Within HSE06, the neutral point defect Al_Zr in Al3Co2PdZr3 (#157) (27 atoms per supercell, pure elements as reference) (remark: doubtful: it includes the strain energy of another functional's geometry) is found to have a formation enthalpy of 1.31 eV.

The neutral point defect V_As (site 2 of 6) in Al2As6Ga3In (#6) (calculated in a cell of 48 atoms) was studied in r2SCAN, where its avg. 1NN radial relaxation around the defect (+ outward, − inward) equals -0.184 angstrom and its largest displacement of a host atom equals 0.446 angstrom.

AgCuF6 (#148) was studied in SevenNet-0+D3(BJ) (machine-learned potential), where its C44 equals 21.59 GPa, its polycrystalline Poisson's ratio ν (Hill average) equals 0.301, its vL (polycrystal) equals 2.938 km s⁻¹, its transverse acoustic velocity vT in polycrystalline form equals 1.568 km s⁻¹ and its ΘD (elastic) equals 221.9 K.

Within BEEF-vdW, the point defect Hf_Ti in MoTi2 (#139) (1/18 substitution) is found to have a substitution energy of 0.13 eV.

S4SnTi(001) surface (#14) (film 12.2 angstroms in thickness) was studied in r2SCAN, where its average nearest-neighbor distance equals 2.352 angstrom, its slab thickness between the outermost nuclei equals 12.19 angstrom and its shortest interatomic contact equals 2.059 angstrom.

Within HISS, the neutral point defect V_Ga (site 2 of 3) in Ga8PtY2 (#123) (calculated in a cell of 33 atoms) is found to have a mean density of states in a window of roughly ±0.4 eV centred on EF of 0.282 states/eV per atom.

Within HSE06, the point defect Cs_K in F2K2O5P2 (#15) (1/8 substitution) is found to have a calculated largest eigenvalue gap in the neighborhood of the Fermi level of 6.847 eV and a calculated electronic gap between occupied and empty levels of 6.847 eV.

Within HSE06, the point defect La_Y in Ba2O6PdY (#225) (1/4 substitution) is found to have a substitution energy of 1.08 eV.